DFT results

| compound | symmetry | case | theory | result |
|---|---|---|---|---|
| FeIrO4 | Cmmm | ion: O, by: vacancy, directions: 1 | r2SCAN (on a learned potential's structures, which DFT didn't relax again where its forces were small, with any size correction from that potential's own relaxations) | diffusion barrier of oxygen vacancies along the easiest route 1.33 eV |
| SrAlSiN3 | Cc | - | r2SCAN+U, at the excited state's structure | E_CBM − E(Ce³⁺ 5d) 1.68 eV |